1. TlGeAsO6 (space group P312, No. 149), (11-22)-oriented surface: band alignment in G0W0 (on r²SCAN's bands) (remark: about 0.8 eV more on a face of like energy) ionisation energy by G0W0 8.60 eV, electron affinity by G0W0 at the most stable face 5.92 eV
2. alpha-germanium(IV) nitride, (0001)-oriented surface: band alignment in G0W0 (on r²SCAN's bands) (remark: about 0.3 eV less on a face of like energy) ionisation energy by G0W0 8.02 eV, electron affinity by G0W0 at the most stable face 3.87 eV
3. Ti12GeW2O32 (space group C2, No. 5), (001)-oriented surface: band alignment in G0W0 (on r²SCAN's bands) ionisation energy by G0W0 9.69 eV, electron affinity by G0W0 at the most stable face 7.19 eV
4. Li6Nb5WOF35 (space group P1, No. 1), (001)-oriented surface: band alignment in G0W0 (on r²SCAN's bands) (remark: from the mean of two unlike faces) ionisation energy by G0W0 11.95 eV, electron affinity by G0W0 4.11 eV
5. BiScSnO6 (space group P4_2nm, No. 102), (110)-oriented surface: band alignment in G0W0 (on r²SCAN's bands) ionisation energy by G0W0 9.00 eV, electron affinity by G0W0 at the most stable face 6.37 eV
6. LaTmP2S2 (space group Pnma), (001) surface, against: TiO2: band alignment in G0W0 (on r²SCAN's bands) (remark: 4f levels left out) ionisation energy by G0W0 5.90 eV, electron affinity by G0W0 4.88 eV, barrier for holes from rutile TiO2 by G0W0 -2.26 eV, limiting barrier from rutile TiO2 by G0W0 -2.26 eV
7. monoclinic indium vanadate (space group C2/m, No. 12), (110)-oriented surface: band alignment in G0W0 (on r²SCAN's bands) ionisation energy by G0W0 8.19 eV, electron affinity by G0W0 at the most stable face 2.94 eV
8. niobium(V) oxide (Nb2O5) (space group Pbam, No. 55), (110)-oriented surface: band alignment in G0W0 (on r²SCAN's bands) (remark: about 0.8 eV more on a face of like energy) ionisation energy by G0W0 7.39 eV, electron affinity by G0W0 at the most stable face 4.43 eV [lab value: Nb2O5 (phase not stated): ionisation energy = 7.79 eV, electron affinity = 4.25 eV (from conduction band minimum versus vacuum)]
9. Hg2(HF)(OH)2F2 (space group P2_1, No. 4), (10-2)-oriented surface: band alignment in G0W0 (on r²SCAN's bands) ionisation energy by G0W0 9.34 eV, electron affinity by G0W0 at the most stable face 4.55 eV
10. In(HF)(HF2)F2 (space group P-1, No. 2), (001)-oriented surface: band alignment in G0W0 (on r²SCAN's bands) ionisation energy by G0W0 13.35 eV, electron affinity by G0W0 at the most stable face 3.51 eV
11. ordered CsMg0.5Zn0.5As (space group P-4m2, No. 115), (001)-oriented surface: band alignment in G0W0 (on r²SCAN's bands) ionisation energy by G0W0 1.94 eV, electron affinity by G0W0 at the most stable face 0.41 eV
12. ordered Na0.5Li0.5GaTe2 (space group I-4, No. 82), (101)-oriented surface, against: water: band alignment in G0W0 (on r²SCAN's bands) (remark: from the mean of two faces 0.6 eV apart) ionisation energy by G0W0 6.32 eV, electron affinity by G0W0 3.42 eV, margin for making hydrogen at pH 7 by G0W0 0.61 eV, margin for making oxygen at pH 7 by G0W0 1.07 eV, limiting margin for splitting neutral water by G0W0 at the most stable face 0.61 eV
13. RbSi3BP4 (space group P2_1/m, No. 11), (001)-oriented surface: band alignment in G0W0 (on r²SCAN's bands) ionisation energy by G0W0 2.48 eV, electron affinity by G0W0 at the most stable face -0.19 eV
14. HgBeO2 (space group P21), (001) surface: band alignment in G0W0 (on r²SCAN's bands) ionisation energy by G0W0 8.24 eV, electron affinity by G0W0 at the most stable face 5.26 eV
15. Sr4YBi2AlO12 (space group R-3, No. 148), (10-14)-oriented surface: band alignment in G0W0 (on r²SCAN's bands) (remark: from the mean of two faces 1.2 eV apart) ionisation energy by G0W0 6.35 eV, electron affinity by G0W0 2.70 eV, margin for making hydrogen at pH 7 by G0W0 1.33 eV, margin for making oxygen at pH 7 by G0W0 1.10 eV, limiting margin for splitting neutral water by G0W0 at the most stable face 1.10 eV
16. V2W2O11 (space group P-1), (10-1) surface: band alignment in G0W0 (on r²SCAN's bands) (remark: a learned potential puts a cut that couldn't be used 0.18 J/m² lower) ionisation energy by G0W0 8.92 eV, electron affinity by G0W0 at the most stable face 6.55 eV
17. ScSbO4 (space group I4_1/a, No. 88), (110)-oriented surface: band alignment in G0W0 (on r²SCAN's bands) ionisation energy by G0W0 9.29 eV, electron affinity by G0W0 at the most stable face 4.59 eV
18. Cs4Na3CaSbTe3 (space group C2/m, No. 12), (001)-oriented surface: band alignment in G0W0 (on r²SCAN's bands) ionisation energy by G0W0 3.12 eV, electron affinity by G0W0 at the most stable face 0.45 eV
19. gallium antimonate (GaSbO4) (space group P2_1/c, No. 14), (11-1)-oriented surface: band alignment in G0W0 (on r²SCAN's bands) ionisation energy by G0W0 9.63 eV, electron affinity by G0W0 at the most stable face 5.89 eV
20. Sr3As2S6 (space group C2/c, No. 15), (20-1)-oriented surface: band alignment in G0W0 (on r²SCAN's bands) ionisation energy by G0W0 5.70 eV, electron affinity by G0W0 3.29 eV, barrier for holes from CdTe by G0W0 at the most stable face -0.59 eV, limiting barrier from CdTe by G0W0 -0.59 eV, barrier for electrons from CdTe by G0W0 at the most stable face 1.19 eV
21. ordered Ga1.5Al0.5O3 (space group Pna2_1, No. 33), (010)-oriented surface: band alignment in G0W0 (on r²SCAN's bands) ionisation energy by G0W0 9.81 eV, electron affinity by G0W0 at the most stable face 4.12 eV
22. ordered In0.5GaAl0.5O3 (space group Pna2_1, No. 33), (010)-oriented surface: band alignment in G0W0 (on r²SCAN's bands) ionisation energy by G0W0 9.24 eV, electron affinity by G0W0 at the most stable face 4.25 eV
23. Pb2OIF (space group Cmme, No. 67), (011)-oriented surface, atoms: as cut, against: water: band alignment in G0W0 (on r²SCAN's bands) ionisation energy by G0W0 6.48 eV, electron affinity by G0W0 2.98 eV, margin for making hydrogen at pH 7 by G0W0 1.05 eV, margin for making oxygen at pH 7 by G0W0 1.23 eV, limiting margin for splitting neutral water by G0W0 1.05 eV
24. Ba2BiScO6 (space group Fm-3m, No. 225), (100)-oriented surface, against: water: band alignment in G0W0 (on r²SCAN's bands) (remark: from the mean of two faces 1.6 eV apart; about 1.2 eV more on a face of like energy) ionisation energy by G0W0 6.11 eV, electron affinity by G0W0 2.21 eV, margin for making oxygen at pH 7 by G0W0 0.85 eV
25. GaGeAsO6 (space group P312, No. 149), (0001)-oriented surface, atoms: as cut: band alignment in G0W0 (on r²SCAN's bands) ionisation energy by G0W0 8.20 eV, electron affinity by G0W0 3.70 eV
26. LiAl2SbTe2 (space group I-4m2), (001) surface, atoms: as cut: band alignment in G0W0 (on r²SCAN's bands) ionisation energy by G0W0 3.60 eV, electron affinity by G0W0 1.12 eV
27. GeAs2O7 (space group P2_1/c, No. 14), (100)-oriented surface: band alignment in G0W0 (on r²SCAN's bands) ionisation energy by G0W0 10.38 eV, electron affinity by G0W0 at the most stable face 4.39 eV
28. BiGaHf2Ti4O16 (space group P2/c, No. 13), (010)-oriented surface: band alignment in G0W0 (on r²SCAN's bands) ionisation energy by G0W0 9.24 eV, electron affinity by G0W0 at the most stable face 5.92 eV
29. Sn4O7(NO3)2 (space group P2_1, No. 4), (100)-oriented surface: band alignment in G0W0 (on r²SCAN's bands) ionisation energy by G0W0 9.58 eV, electron affinity by G0W0 at the most stable face 6.26 eV
30. Ge2Se3S (space group C2), (101) surface: band alignment in G0W0 (on r²SCAN's bands) ionisation energy by G0W0 6.96 eV, electron affinity by G0W0 4.05 eV
31. Cd3TeS2 (space group Fdd2, No. 43), (010)-oriented surface: band alignment in G0W0 (on r²SCAN's bands) ionisation energy by G0W0 6.79 eV, electron affinity by G0W0 at the most stable face 4.87 eV
32. SrPtO3 (space group Pbca, No. 61), (010)-oriented surface: G0W0 from r²SCAN, with the vacuum from r²SCAN ionisation energy by G0W0 5.17 eV, electron affinity by G0W0 1.21 eV